First-principles data

RPBE gives Ru at the Σ11 (113)[1-10] symmetric tilt grain boundary in fcc Rh (one solute atom per 0.84 nm²) (remark: the same calculation in r2SCAN missed its lab check) a solute segregation energy to the lowest-energy site from a substitutional site in bulk Rh (negative if bound) of -0.01 eV.